First-principles data

monoclinic SnGe3O8 (P2), +2% strain along [001], no Poisson relaxation by rigid-ion Morse (force field) -> strain-induced change in total energy 5.675 meV per atom, uniaxial stress (tension positive) 8.936 GPa
CuPt-ordered InGaSb2, uniaxial [0001] strain of +1.2% by SevenNet-0 (machine-learned potential) -> strain-induced change in total energy 0.609 meV per atom, uniaxial stress (tension positive) 0.481 GPa
L10 AgAu (P4/mmm), uniaxial [100] strain of +1% by EAM (force field) -> strain-induced change in total energy 0.553 meV per atom, uniaxial stress (tension positive) 1.034 GPa
SnGe3 (Cm), +1.5% shear strain between [001] and [100] by GFN1-xTB (tight binding) -> strain-induced change in total energy 0.429 meV per atom, shear stress component 0.347 GPa
rhombohedral Ti2Pt2GeSi (R3m), ε_biax = +2% in the (11-20) plane, all other strains zero by PET-MAD-S 1.6+D3(BJ) (machine-learned potential) -> strain-induced change in total energy 15.64 meV per atom, average in-plane stress (tensile positive) 7.118 GPa
trigonal MgZn3O4 (P3m1), +0.5% (0001) biaxial strain by PET-MAD-S 1.6 (machine-learned potential) -> strain-induced change in total energy 0.398 meV per atom, average in-plane stress (tensile positive) 1.074 GPa
HfPtSi2 (Pmn21), -3.6% biaxial strain in the (001) plane by PET-OMAD-S (machine-learned potential) -> strain-induced change in total energy 34.99 meV per atom, average in-plane stress (tensile positive) -10.22 GPa
PdNi2 (Immm), +1% biaxial strain in the (010) plane by SevenNet-l3i5 (machine-learned potential) -> strain-induced change in total energy 0.841 meV per atom, average in-plane stress (tensile positive) 1.029 GPa
orthorhombic mercury thiogallate (Ama2), -1.2% (001) biaxial strain by PET-OMAD-S (machine-learned potential) -> strain-induced change in total energy 0.920 meV per atom, average in-plane stress (tensile positive) -0.545 GPa
rhombohedral bismuth indate (R32), shear strain of +2.25% between the [1-100] and [11-20] directions by PET-OMat-S (machine-learned potential) -> strain-induced change in total energy 1.164 meV per atom, shear stress component 1.102 GPa
rhombohedral magnesium metagermanate (R32), +0.8% (11-20) biaxial strain by DFT-r2SCAN -> strain-induced change in total energy 1.277 meV per atom, average in-plane stress (tensile positive) 3.021 GPa
orthorhombic BaSrZr2O6 (Pmm2), uniaxial [010] strain of -0.5% by rigid-ion Morse (force field) (remark: doubtful) -> strain-induced change in total energy 0.421 meV per atom, uniaxial stress (tension positive) -1.867 GPa
monoclinic GeSi2N4 (P21/m), ε_biax = +1.6% in the (001) plane, all other strains zero by DFT-PBE (remark: doubtful) -> strain-induced change in total energy 8.154 meV per atom
rhombohedral MgZnO2 (R3m), +1% (0001) biaxial strain by rigid-ion Morse (force field) -> strain-induced change in total energy 1.709 meV per atom, average in-plane stress (tensile positive) 2.283 GPa
orthorhombic FePtPdNi (Pmmm), +0.75% (010) biaxial strain by EAM (force field) -> strain-induced change in total energy 0.762 meV per atom, average in-plane stress (tensile positive) 1.249 GPa
monoclinic Ge3Si3N8 (C2), -2% (010) biaxial strain by DFT-PBEsol -> strain-induced change in total energy 7.793 meV per atom, average in-plane stress (tensile positive) -5.830 GPa
trigonal Bi3Te2Se (P3m1), -2.4% (0001) biaxial strain by PBE+D3(BJ) -> strain-induced change in total energy 8.130 meV per atom, average in-plane stress (tensile positive) -1.723 GPa
monoclinic Ge2Si3 (C2/m), +1.2% (001) biaxial strain by Tersoff (force field) -> strain-induced change in total energy 2.917 meV per atom, average in-plane stress (tensile positive) 1.837 GPa
Cs2TiF6 (P-3m1), -0.75% biaxial strain in the (0001) plane by DFT-PBEsol -> strain-induced change in total energy 0.340 meV per atom, average in-plane stress (tensile positive) -0.375 GPa
rhombohedral Sc2InHf2N5 (R-3m), uniaxial [11-20] strain of +1% by MACE-MPA-0 (machine-learned potential) -> strain-induced change in total energy 1.235 meV per atom, uniaxial stress (tension positive) 2.902 GPa
Ga4TeSeS2 (P3m1), +0.5% biaxial strain in the (0001) plane by rVV10 -> strain-induced change in total energy 0.390 meV per atom, average in-plane stress (tensile positive) 0.487 GPa
Ta2O5 (Pmmn), -1% biaxial strain in the (100) plane by CHGNet 0.3.0+D3(BJ) (machine-learned potential) (remark: doubtful: the cell's symmetry or starting geometry may have kept it from a lower structure) -> strain-induced change in total energy 3.786 meV per atom, average in-plane stress (tensile positive) -2.608 GPa
trigonal tellurium, ε_biax = -1.5% in the (10-10) plane, all other strains zero by PBE+D3(BJ) -> strain-induced change in total energy 5.873 meV per atom, average in-plane stress (tensile positive) -1.811 GPa
hexagonal Cu2Cd (P63/mmc), uniaxial [11-20] strain of +1% by PET-OMat-S (machine-learned potential) -> strain-induced change in total energy 0.346 meV per atom, uniaxial stress (tension positive) 0.735 GPa